Compound  Case  Method  Remark  Result
SnO₂(110) (rutile, clean surface)  surface Sn atom (bonded to 5 O, and to O of the adsorbate; 1.5 Å below the adsorbate-free surface's top heavy atom; one of 2 alike) beside reacted acetic acid (split into C2H3O2 (on Sn) and H (on O)), surface coverage 0.78 nm⁻²  HSE06 ΔSCF on r2SCAN+rVV10 geometries  its lab check passed, but had no case like this; other products may be lower  Sn 3d5/2 chemical shift referenced to the substrate's own Sn 3d5/2 line 0.32 eV
hydroxylated monoclinic (1̄11) HfO₂ with surface densities of 2.3 × 10¹⁴ cm⁻² terminal OH, 2.3 × 10¹⁴ cm⁻² bridging OH and 2.3 × 10¹⁴ cm⁻² H₂O  Sn atom (in C8H25N4Sn; bonded to 4 N, and to 2 O of the surface) of reacted Sn(NMe2)4 (turned into C8H25N4Sn (with H from the slab, on Hf and O)), surface coverage 0.76 nm⁻²  HSE06 ΔSCF on r2SCAN+rVV10 geometries  not checked against measurements; other products may be lower  Sn 3d5/2 binding energy shift with respect to the Sn atom bonded to 4 N in Sn(NMe2)4 vapour -0.16 eV
a-SiO₂ (4.1 OH/nm²)  Sn atom (in Br2Sn; bonded to 2 Br, and to 2 O of the surface) of the adsorbed product of the step O-H* + O-SnBr3* → (O)2SnBr2* + HBr (earlier: SnBr4 binds at O-H and loses Br as HBr), surface coverage 0.69 nm⁻²  r2SCAN ΔSCF on r2SCAN+rVV10 geometries  not checked against measurements; one small patch, and a learned potential made the glass; the surface is metastable, as it has a lower form; the product may have lower forms  ΔE_B(Sn 3d5/2) relative to Sn bound to 4 Br in SnBr₄(g) -0.22 eV; Sn 3d5/2 binding-energy shift excluding final-state relaxation, relative to Sn coordinated to 4 Br in gaseous SnBr₄ 0.09 eV; core-hole screening part of the Sn 3d5/2 CLS relative to Sn coordinated to 4 Br in an isolated SnBr₄ molecule -0.31 eV
hydroxylated wurtzite ZnO(0001), with 5.6 bridging OH per nm²  Sn atom (in C2H7O3Sn; bonded to 3 O, and to 2 O of the surface) of the adsorbed product of the step O-Sn(OMe)3* + H2O → O-Sn(OH)(OMe)2* + MeOH (earlier: Sn(OMe)4 monomer binds at O-H and loses OMe as MeOH), coverage 0.92 per nm²  HSE06 ΔSCF on r2SCAN+rVV10 geometries  not checked against measurements; the slab has an unscreened polarization field; the product may have lower forms  core-level Sn 3d5/2 binding-energy shift (relative to Sn bonded to 4 O in gaseous Sn(OMe)4) -3.11 eV